Computed values

Task: estimate the DFT (PBEsol) result for CaNb2Ru3 [P4/mmm].
Answer: E_form -0.16 eV per atom

Task: estimate the r2SCAN+rVV10 result for orthorhombic In4N2PAs [No. 25] (remark: doubtful: it includes the strain energy of another functional's geometry).
Answer: E_form -0.08 eV per atom

Q: What does rVV10 give for rhombohedral VZrSnSe6 [No. 146]?
A: The E_form is -0.68 eV per atom.

Q: What does PET-OMat-S (machine-learned potential) give for GaAl2B2N5 [R3m]?
A: The E_form is -0.84 eV per atom.